Simulation summary

GGA-PBEsol run on Co₇PdMn₄Ga₄ (Fd3̄m, cubic), far pair (remark: doubtful) finished: electronic DOS in a window of about ±0.4 eV centered on the Fermi energy = 0.603 states/eV per atom